First-principles data

Task: estimate the r²SCAN+rVV10 and r²SCAN result for CaAg2SnS4 in I-42m (remark: signs depend on the cell's orientation).
Answer: e14 component of the piezoelectric stress tensor -0.29 C/m² and e36 component of the piezoelectric stress tensor -0.59 C/m²

Task: estimate the r2SCAN result for monoclinic AgBS2 in P2_1 (remark: signs depend on the cell's orientation).
Answer: e34 component of the piezoelectric stress tensor 0.18 C/m² and e36 component of the piezoelectric stress tensor -0.04 C/m²

Q: What does r²SCAN+U and HSE06 give for monoclinic Sr4V4O11 in Pm (remark: signs depend on the cell's orientation)?
A: The e11 component of the piezoelectric stress tensor is -1.10 C/m², the e12 component of the piezoelectric stress tensor is -0.17 C/m², the e13 component of the piezoelectric stress tensor is -0.15 C/m², the e15 component of the piezoelectric stress tensor is -0.25 C/m², the e24 component of the piezoelectric stress tensor is 0.38 C/m² and the e26 component of the piezoelectric stress tensor is -0.09 C/m².

Q: What does r2SCAN give for KH2PO3S in Cm (remark: signs depend on the cell's orientation)?
A: The e11 component of the piezoelectric stress tensor is -0.17 C/m², the e12 component of the piezoelectric stress tensor is -0.41 C/m², the e13 component of the piezoelectric stress tensor is -0.14 C/m², the e15 component of the piezoelectric stress tensor is 0.03 C/m², the e24 component of the piezoelectric stress tensor is 0.20 C/m² and the e26 component of the piezoelectric stress tensor is -0.36 C/m².

Task: estimate the r2SCAN result for Pb3ZrTi2O9 in Cm (remark: signs depend on the cell's orientation).
Answer: e31 component of the piezoelectric stress tensor -3.66 C/m², e32 component of the piezoelectric stress tensor -1.40 C/m², e33 component of the piezoelectric stress tensor 3.30 C/m² and e35 component of the piezoelectric stress tensor 6.19 C/m²

Task: estimate the r2SCAN result for tetragonal Ag2MgSiS4 in I-42m (remark: signs depend on the cell's orientation).
Answer: e14 component of the piezoelectric stress tensor -0.26 C/m² and e36 component of the piezoelectric stress tensor -0.35 C/m²

Task: estimate the r2SCAN result for monoclinic Ba2SnOF6 in Cc (remark: signs depend on the cell's orientation).
Answer: e31 component of the piezoelectric stress tensor -0.07 C/m², e32 component of the piezoelectric stress tensor -0.14 C/m², e33 component of the piezoelectric stress tensor 0.02 C/m² and e35 component of the piezoelectric stress tensor -0.09 C/m²

Task: estimate the r2SCAN result for orthorhombic ZnTeO4 in Pnc2 (remark: signs depend on the cell's orientation).
Answer: e15 component of the piezoelectric stress tensor 0.21 C/m², e24 component of the piezoelectric stress tensor -0.06 C/m², e31 component of the piezoelectric stress tensor -0.05 C/m², e32 component of the piezoelectric stress tensor 0.29 C/m² and e33 component of the piezoelectric stress tensor 0.52 C/m²

Task: estimate the r²SCAN+U and HSE06 result for tetragonal CrSnAsO6 in P4_2nm (remark: signs depend on the cell's orientation).
Answer: e15 component of the piezoelectric stress tensor 0.00 C/m², e31 component of the piezoelectric stress tensor -0.05 C/m² and e33 component of the piezoelectric stress tensor 0.06 C/m²

Q: What does r2SCAN give for BeCdSi2As4 in I-4 (remark: signs depend on the cell's orientation)?
A: The e14 component of the piezoelectric stress tensor is 0.07 C/m², the e15 component of the piezoelectric stress tensor is -0.01 C/m², the e31 component of the piezoelectric stress tensor is 0.03 C/m² and the e36 component of the piezoelectric stress tensor is 0.14 C/m².

Q: What does r²SCAN+U and HSE06 give for triclinic MgTi4O8 in P1 (remark: signs depend on the cell's orientation)?
A: The e11 component of the piezoelectric stress tensor is 0.48 C/m², the e12 component of the piezoelectric stress tensor is 1.34 C/m², the e13 component of the piezoelectric stress tensor is -0.61 C/m², the e14 component of the piezoelectric stress tensor is 0.00 C/m², the e15 component of the piezoelectric stress tensor is -0.12 C/m² and the e16 component of the piezoelectric stress tensor is -0.09 C/m².

Task: estimate the r2SCAN result for rhombohedral CaIn2ZrO6 in R3 (remark: signs depend on the cell's orientation).
Answer: e11 component of the piezoelectric stress tensor -0.30 C/m², e14 component of the piezoelectric stress tensor 0.21 C/m², e15 component of the piezoelectric stress tensor -0.10 C/m², e22 component of the piezoelectric stress tensor 0.00 C/m², e31 component of the piezoelectric stress tensor 0.18 C/m² and e33 component of the piezoelectric stress tensor 0.24 C/m²

Q: What does r²SCAN+rVV10 and r²SCAN give for Y2In2SeS3 in P3m1 (remark: signs depend on the cell's orientation)?
A: The e15 component of the piezoelectric stress tensor is -0.15 C/m², the e22 component of the piezoelectric stress tensor is -0.09 C/m², the e31 component of the piezoelectric stress tensor is -0.54 C/m² and the e33 component of the piezoelectric stress tensor is -1.13 C/m².

Task: estimate the r²SCAN+U and HSE06 result for LuFe2O4 in Pm (remark: signs depend on the cell's orientation).
Answer: e11 component of the piezoelectric stress tensor -3.37 C/m², e12 component of the piezoelectric stress tensor 1.23 C/m², e13 component of the piezoelectric stress tensor -1.41 C/m², e15 component of the piezoelectric stress tensor -0.21 C/m², e24 component of the piezoelectric stress tensor 0.03 C/m² and e26 component of the piezoelectric stress tensor 0.62 C/m²

Q: What does r²SCAN+rVV10 and r²SCAN give for hexagonal titanium disulfide in P6_3mc (remark: signs depend on the cell's orientation)?
A: The e15 component of the piezoelectric stress tensor is -0.02 C/m², the e31 component of the piezoelectric stress tensor is 0.05 C/m² and the e33 component of the piezoelectric stress tensor is 0.14 C/m².

Q: What does r2SCAN give for magnesiotaaffeite-2N'2S (Mg3BeAl8O16) (remark: signs depend on the cell's orientation)?
A: The e15 component of the piezoelectric stress tensor is -0.02 C/m², the e31 component of the piezoelectric stress tensor is 0.05 C/m² and the e33 component of the piezoelectric stress tensor is -0.02 C/m².

Q: What does r2SCAN give for Y3CuSiS7 in P63 (remark: signs depend on the cell's orientation)?
A: The e14 component of the piezoelectric stress tensor is -0.08 C/m², the e15 component of the piezoelectric stress tensor is -0.28 C/m², the e31 component of the piezoelectric stress tensor is -0.42 C/m² and the e33 component of the piezoelectric stress tensor is 1.52 C/m².

Task: estimate the r2SCAN result for tetragonal PtTiO4 in I4_1md (remark: signs depend on the cell's orientation).
Answer: e15 component of the piezoelectric stress tensor 0.29 C/m², e31 component of the piezoelectric stress tensor -0.14 C/m² and e33 component of the piezoelectric stress tensor -0.49 C/m²

Task: estimate the r2SCAN result for cubic Ge3P4 in P-43m (remark: signs depend on the cell's orientation).
Answer: e14 component of the piezoelectric stress tensor 0.27 C/m²

Q: What does r2SCAN give for monoclinic Ga2TiO5 in P2_1 (remark: signs depend on the cell's orientation)?
A: The e34 component of the piezoelectric stress tensor is -0.03 C/m² and the e36 component of the piezoelectric stress tensor is -0.01 C/m².

Task: estimate the r²SCAN+rVV10 and r²SCAN result for cubic Cd4TeSe3 in P-43m (remark: signs depend on the cell's orientation).
Answer: e14 component of the piezoelectric stress tensor -0.18 C/m²

Q: What does r²SCAN+rVV10 and r²SCAN give for monoclinic MgGaAlTe2Se2 in C2 (remark: signs depend on the cell's orientation)?
A: The e34 component of the piezoelectric stress tensor is -0.08 C/m² and the e36 component of the piezoelectric stress tensor is 0.02 C/m².

Q: What does r²SCAN and HSE06 give for monoclinic Sr3CaCu2O6 in Cm (remark: signs depend on the cell's orientation)?
A: The e31 component of the piezoelectric stress tensor is -0.04 C/m², the e32 component of the piezoelectric stress tensor is -0.04 C/m², the e33 component of the piezoelectric stress tensor is -0.01 C/m² and the e35 component of the piezoelectric stress tensor is -0.02 C/m².

Task: estimate the r2SCAN result for Ba2MoO5 in P1 (remark: signs depend on the cell's orientation).
Answer: e31 component of the piezoelectric stress tensor 0.00 C/m², e32 component of the piezoelectric stress tensor 0.00 C/m², e33 component of the piezoelectric stress tensor -0.01 C/m², e34 component of the piezoelectric stress tensor 0.00 C/m², e35 component of the piezoelectric stress tensor 0.00 C/m² and e36 component of the piezoelectric stress tensor 0.04 C/m²